DFT results

When a neutral phosphorus monovacancy (VP) (site 3 of 3) in Ga₇AlP₆As₂ [Cmm2] (32-atom supercell) is calculated with DFT-PBEsol (remark: doubtful), the M_tot per cell is 0.333 μ_B and the maximum local spin moment is 0.038 μ_B.
We ran SOGGA11 on Sr2PdNi3Sn4 [P-4m2] and found that its N(E) within ~0.4 eV of EF is 0.621 states/eV per atom.
When a neutral copper monovacancy (VCu) in KCuH₂ [C2/m] (32-atom supercell, referenced to the pure elements) is calculated with DFT (r2SCAN), the formation energy is 1.37 eV.
We ran OFR2 on a neutral copper monovacancy (VCu) (site 1 of 2) in Cu₃SbTe₄ [I4̄2m] (40-atom supercell) and found that its N(E) within ~0.4 eV of EF is 0.412 states/eV per atom.